Formula & System & Theory & Remark & Result \\
\hline
wurtzite AlN with La on 8.33% of the cation sites, with the dopants filling adjacent basal planes in turn & stress-free, Al44La4N48 cell, uniform polarization reversal through the layered hexagonal structure & r2SCAN & not checked against measurements & polarization switching barrier 315.1 meV per formula unit; energy of the switched state referenced to the as-built state, dopants staying on the same sites 0.0 meV per formula unit; ½ΔP on switching, c-axis component 127.2 μC/cm2 \\
Al-substituted polar orthorhombic Hf$_{0.5}$Zr$_{0.5}$O$_2$ with Al on 6.25% of cation sites and 1.56% of the O sites vacant to compensate it & biaxially strained (+2%) (001) film, single Hf$_{15}$Zr$_{15}$Al$_2$O$_{63}$ SQS, coherent polarization reversal, O-crossing path through Pbcm (cation planes traversed) & HSE06 on r²SCAN+rVV10 geometries & not checked against measurements & polarization switching barrier 204.4 meV per formula unit \\
AlN (wurtzite), Zn content 16.7% and Zr content 16.7% of cation sites & zero stress, single Al$_{32}$Zn$_8$Zr$_8$N$_{48}$ SQS, lowest-energy unconstrained switching path found, 48 f.u. reversed & r²SCAN+rVV10 & not checked against measurements & polarization switching barrier 71.4 meV per formula unit \\
titanium-doped ZrO$_2$ in the polar Pca2_1 phase, Ti on 6.25% of cation sites & film orientation (111), biaxial strain +3%, one Zr$_{30}$Ti$_2$O$_{64}$ SQS, switching path: uniform, via tetragonal & LDA & not checked against measurements; the polar phase is strongly distorted & polarization switching barrier 22.1 meV per formula unit; energy of the switched state referenced to the as-built state, dopants staying on the same sites 9.8 meV per formula unit; ½ΔP on switching, c-axis component 44.1 μC/cm2 \\